Cd3TeO6 [R-3] by r²SCAN -> average Bader volume per Cd atom 15.1 Å³, average Bader volume per Te atom 8.6 Å³, average Bader volume per O atom 13.6 Å³
Ca2TiPt7P3 [I-4m2] by r²SCAN -> average Bader volume per Ca atom 12.3 Å³, average Bader volume per Ti atom 9.1 Å³, average Bader volume per Pt atom 19.9 Å³, average Bader volume per P atom 15.3 Å³
LaPt2Zn [R-3m] by r²SCAN -> average Bader volume per La atom 21.1 Å³, average Bader volume per Pt atom 24.2 Å³, average Bader volume per Zn atom 13.3 Å³
Y2Ir2Sn [C2/c] by r²SCAN -> average Bader volume per Y atom 15.5 Å³, average Bader volume per Ir atom 26.6 Å³, average Bader volume per Sn atom 23.8 Å³
Ti2BiSb [Pbcm] by r²SCAN -> average Bader volume per Ti atom 12.4 Å³, average Bader volume per Bi atom 34.2 Å³, average Bader volume per Sb atom 32.8 Å³
YMo3B7 [Pnma] by r²SCAN -> average Bader volume per Y atom 13.2 Å³, average Bader volume per Mo atom 12.7 Å³, average Bader volume per B atom 8.3 Å³
aluminium monotelluride [C2/m] by r2SCAN+rVV10 -> average Bader volume per Al atom 11.0 Å³, average Bader volume per Te atom 49.0 Å³
Cs3PaNp2S6 [C2/m] by r2SCAN+rVV10 -> average Bader volume per Cs atom 35.8 Å³, average Bader volume per Pa atom 21.2 Å³, average Bader volume per Np atom 21.9 Å³, average Bader volume per S atom 30.9 Å³